Calculated properties

Compound & System & Method & Remark & Result \\
\hline
silanol-terminated SiO$_{2}$ (α-cristobalite, (101) face) with 4.9 single ≡Si–OH sites per nm² & surface O atom (bonded to H and Si, and to V of the adsorbate; level with the adsorbate-free surface's top heavy atom) beside the adsorbed product of the step O-VCl3* + H2O + H2O → O-VCl2(OH)* + HCl + H2O (earlier: VCl4 binds at O-H and loses Cl as HCl), θ = 0.61 nm⁻² & PBEsol ΔSCF on r2SCAN+rVV10 geometries & its lab check passed, but had no case like this; the product may have lower forms & O 1s binding energy (referenced to the vacuum level of the adsorbate-free surface, calibrated to one measured line) 539.27 eV; O 1s BE shift from the substrate signal 1.33 eV \\
hydroxylated hexagonal La$_{2}$O$_{3}$(0001) (10.0 OH/nm²) & surface O atom (bonded to 3 La, and to Si of the adsorbate; 0.1 Å below the adsorbate-free surface's top heavy atom) beside reacted SiMe3Cl (split into C3H9Si (on O) and Cl (on La)), θ = 0.83 nm⁻² & HSE06 ΔSCF on r2SCAN+rVV10 geometries & its lab check passed, but had no case like this; one of several forms of this termination; the surface is metastable, as it has a lower form; other products may be lower; a little less sure, as it converged slowly & O 1s binding energy (referenced to the vacuum level of the adsorbate-free surface, calibrated to one measured line) 533.72 eV \\
hydroxyl-terminated monoclinic HfO$_{2}$ (-111) (terminal OH: 2.3 nm⁻², bridging OH: 2.3 nm⁻², H$_{2}$O: 2.3 nm⁻²) & surface O atom (bonded to H and Hf, and to Zr of the adsorbate; accepting an H bond from O, donating an H bond to O; 0.2 Å below the adsorbate-free surface's top heavy atom) beside reacted Zr(NMe2)4 (turned into C8H26N4Zr (with H2 from the slab, on O)), θ = 0.76 nm⁻² & r2SCAN ΔSCF on r2SCAN+rVV10 geometries & its lab check passed, but had no case like this; other products may be lower & O 1s binding energy (referenced to the vacuum level of the adsorbate-free surface, calibrated to one measured line) 536.34 eV; O 1s BE shift from the substrate signal 1.61 eV; initial-state term of ΔE$_{B}$(O 1s) relative to the substrate line 1.21 eV; screening component of the substrate-referenced oxygen 1s binding-energy shift 0.40 eV \\
hydroxylated wurtzite ZnO(0001), with 5.6 bridging OH per nm² & surface O atom (bonded to H and 2 Zn; accepting an H bond from O; 0.2 Å above the adsorbate-free surface's top heavy atom) beside intact adsorbed ClF3, coverage 0.92 per nm² & r2SCAN ΔSCF on r2SCAN+rVV10 geometries & its lab check passed, but had no case like this; the slab has an unscreened polarization field; partly dissociated, with a bond stretched by over 18%; the slab's own field lowers the top's lines by roughly 0.2 eV against the substrate's; at best metastable, as a reacted form is lower; a bond of the surface opens & O 1s binding energy (referenced to the vacuum level of the adsorbate-free surface, calibrated to one measured line) 534.83 eV; O 1s BE shift from the substrate signal 1.56 eV; initial-state term of ΔE$_{B}$(O 1s) relative to the substrate line 0.49 eV \\